When Sc3Sb2Te (P63/mmc) is calculated with PBEsol + SOC, the electron–phonon coupling constant λ is 0.15, the percentage of the electron-phonon coupling constant λ from the three lowest branches is 10 %, the superconducting transition temperature is 0.00 K, the Tc (anisotropic) is 0.00 K, the renormalized Sommerfeld coefficient γ0(1 + λep) is 5.7 mJ/(K² mol of formula units) and the spin-summed Fermi-level DOS is 0.35 per eV per atom.
When Ag2SiSe3 (Cc) is calculated with DFT (r2SCAN) (remark: signs depend on the cell's orientation), the second-harmonic generation coefficient d11 is -33.9 pm/V, the second-harmonic generation coefficient d12 is 23.8 pm/V, the second-harmonic generation coefficient d32 is -15.8 pm/V, the second-harmonic generation coefficient d13 is 12.4 pm/V, the second-harmonic generation coefficient d31 is 8.03 pm/V and the second-harmonic generation coefficient d33 is -5.78 pm/V.